First-principles data

When CeLaBr₆ [P6̄] is calculated with MACE-MPA-0 (machine-learned potential), the V/N is 31.8 Å³/atom.
We ran PBEsol on Cu₄Ag₂PtNi [P4/mmm] (2 + 2 superlattice) and found that its V/N is 13.0 Å³/atom.
We ran PBE on Ca₂TeSe [P4/mmm] (3 + 3 superlattice) (remark: doubtful) and found that its electron effective mass m* is 0.33 mₑ.
When AlScLa₂O₆ [P4/mmm] (2 + 2 superlattice) is calculated with PBE, the formation enthalpy is -3.30 eV/atom.
When NbTaAsP [Pmm2] (2 + 2 superlattice) is calculated with PBEsol, the formation enthalpy is -0.86 eV/atom.
We ran LDA on VHfSiGe [Pmm2] and found that its formation enthalpy is -0.35 eV/atom.
When Pd3CoSeSTe2 [P3m1] (1 + 1 superlattice) is calculated with PBEsol+SOC, the near-Fermi-level density of states (DOS, window half-width ≈ 0.4 eV) is 0.702 states/eV per atom.
When Hg₂CdZnS₂Te₂ [P3m1] (2 + 2 superlattice) is calculated with PET-OMat-S (machine-learned potential), the formation enthalpy is -0.31 eV/atom.